Calculated properties

Ba3Ga3Si(001) slab [Imm2, orthorhombic] by r2SCAN → surface energy 0.27 J/m2
Ba3Ga2Ge2 [Immm, orthorhombic] by r2SCAN → volume 31.2 Å³/atom
Hf5O2 [C2/c], (001) surface by r2SCAN → work function 3.12 eV
Zn3In2Te6 [R3, rhombohedral] by r2SCAN → shear modulus 19 GPa, Young's modulus 48 GPa
Hf2GaSi [P21/m] by r2SCAN → energy of formation -0.76 eV/atom
Sr3MgZn3(021) slab [Cmcm, orthorhombic] by r2SCAN → work function 2.45 eV
NiTeO3 [Pnma, orthorhombic] by HSE06 → energy of formation -1.14 eV/atom
SrZn2As2 [P-3m1, trigonal] by PBEsol, with the gap widened to HSE06's → electronic permittivity with the gap widened to HSE06's 11.9, static permittivity with the gap widened to HSE06's 21.0